Calculated properties

With B3LYP-D4/C-PCM, we obtain for TS1 for Mo–O cleavage by H₂SO₄ in the MoO₃ cluster model MoO₂(OH)-OMoO₂OH in aqueous solution (3 further explicit waters, etchant at 1 mol/L, its parts already together, a path on which the metal first binds the new group; at this point: Mo-O forms) a Mo-O bond distance (bond to the leaving group) of 1.870 Å, an imag. freq. (abs. value) of 66 cm^-1, a molybdenum–oxygen separation along the forming bond of 3.042 Å and an angle of the bond being formed to the leaving-group bond of 79 degrees. With harmonic transition-state theory on RPBE//rev-vdW-DF2, we obtain for the decomposition of surface-bound RuO₃ to surface-bound RuO₂ and oxygen adatom on Ru(0001) (remark: the saddle has no imaginary mode on a rigid slab) a log10 of the forward rate coefficient in s⁻¹ at 200 °C of 7.8, a log10 of the forward rate coefficient in s⁻¹ at 300 °C of 8.7, a log10 of the forward rate coefficient in s⁻¹ at 400 °C of 9.3, a log10 of the site-normalized backward rate constant in s⁻¹ at unit coverages, 300 °C of 5.5 and a log10 of the reactive sticking coefficient at 300 °C of 0.0. With r2SCAN ΔSCF, we obtain for a Ga atom (with a share of the trapped electrons; neighbours O at 1.89, 1.94 and 1.97 Å; nearest metal Zn at 2.36 Å; 2.51 Å from the defect) at interstitial H (charge -1; as a hydroxyl; nearest metals Ga at 2.3 Å, Ga at 2.5 Å, Ga at 2.6 Å, Zn at 3.1 Å and Zn at 3.1 Å) in Ga-Zn-O in the amorphous phase (Ga:Zn at. ratio 1:2) (remark: not checked against measurements; a learned potential made the glass; metals trap two of the electrons, and in HSE06 such forms are almost never as stable as charge +1; without the cell's charged background, about 0.2 eV higher per unit of positive charge) a Ga 2p core-level shift (CLS) from the mean Ga binding energy in the pristine film of -0.78 eV. With rev-vdW-DF2, we obtain for the reaction Rh(acac)* → Rh(CH3C(O)CHC(CH2)O)* + H* on Rh(211) (acac: acetylacetonate) (remark: this method missed its lab check) a forward barrier E_a,fwd, referenced to the adsorbed reactant of 0.42 eV. With dielectric-dependent range-separated hybrid r2SCAN, we obtain for an adatom of N on free-standing monolayer h-BN a most positive stable charge state of 1 e and a minimum stable charge state of -1 e. With HSE06 + Boltzmann transport with a constant mean free path, we obtain for LaAuCd (P6̄2m, #189) (at the r2SCAN equilibrium geometry) (remark: the same calculation in r2SCAN missed its lab check; a component's sign depends on the scattering that is assumed) an ordinary R_H (B ∥ a, B → 0, 295 K) of 0.468 ×10⁻¹⁰ m³/C, an ordinary weak-field Hall coefficient at 295 K with the field along the c axis (negative for electron-like carriers) of 4.47 ×10⁻¹⁰ m³/C and a direction-averaged ordinary low-field Hall coefficient R_H at 295 K (negative for electrons) of 1.80 ×10⁻¹⁰ m³/C. Calculations on the band of the O-H stretch of OH bonded to Si (2 modes per cell) at the reacting site before the step O-H* + SiMe2(NMe2)2 → O-SiMe(NMe2)2* + CH4 on a-SiO₂ with 4.1 surface OH sites per nm² (1.5 nm² per periodic cell) with rev-vdW-DF2 (remark: such values missed their lab check in r2SCAN+rVV10; one small patch, and a learned potential made the glass) yield a harmonic band position averaged over modes with intensities as weights of 3716 cm^-1. With DFT-r2SCAN, we obtain for an O atom (bonded to 1 In, 2 Ga and 1 Zn; 2.77 Å from the defect) at an O vacancy holding one H (charge -1; as H on metal; the missing O was bonded to 1 In, 1 Ga and 2 Zn; nearest metals Zn at 1.7 Å, Zn at 1.8 Å, Ga at 1.8 Å, In at 2.6 Å and Zn at 3.3 Å) in a-InGaZnO₄ obtained at a quenching rate of 270 K ps⁻¹ (remark: such values missed their lab check; a learned potential made the glass; it may ionize in a larger cell; metals trap two of the electrons, and in HSE06 such forms are almost never as stable as charge +1) an oxygen-17 quadrupolar coupling C_Q of -3.28 MHz and an electric-field-gradient (EFG) asymmetry η of 0.48. Calculations on Zr₂Be₁₇ (R3̄m, #166) (at the r2SCAN equilibrium geometry) with LAK + Boltzmann transport with a constant mean free path (remark: the same calculation in r2SCAN missed its lab check) yield an effective carrier density derived from the magnitude of the averaged Hall coefficient at 295 K of 4.65 ×10²² cm⁻³ and a Hall mobility per nm of mean free path at 295 K of 0.732 cm²/(V s). With DFT-r2SCAN, we obtain for Co on Mo's site in Mo3Al (Pm-3n) (remark: it's magnetic in only some functionals) a relaxation volume in a 216-site supercell of -3.6 Å³, a nearest defect atom–Mo distance of 2.48 Å, a Q_Bader(Co), defect atom of -0.51 e and a Co defect site moment along the supercell's total magnetic moment of 1.45 μB. With PBEsol on HSE06 geometries, we obtain for a lattice vacancy (V_Si) in silicon (charge +1, spin 1/2, about D2d symmetry, nucleus: Si with 3 Si at 2.34 to 2.40 Å, with the most spin, mean of 4 alike) (remark: the ground state is unsure; may not be the lowest state of this charge; not fully relaxed; not the lowest state that a search found; the isotropic part lacks core polarization) an A_iso(²⁹Si) of -93.7 MHz and an axial component b of the ²⁹Si hyperfine tensor (A∥ = a + 2b) of -13.0 MHz. Calculations on an In atom (in C2H6In; bonded to 2 C, and to 2 O of the surface) of the adsorbed product of the step O-H* + InMe3 → O-InMe2* + CH4 on hydroxylated α-Al₂O₃(0001) surface with 15.3 bridging OH groups per nm² (θ = 0.73 nm⁻²) with r2SCAN+rVV10 (remark: the product may have lower forms) yield a length of the shortest indium–carbon bond of 2.17 Å, a longest In-C bond distance of 2.20 Å, a d_min(In_ads–O_surf) of 2.06 Å, a largest In(adsorbate)–O(surface) bond distance of 2.28 Å and a vertical position with respect to the top non-H surface atom prior to adsorption of 1.7 Å.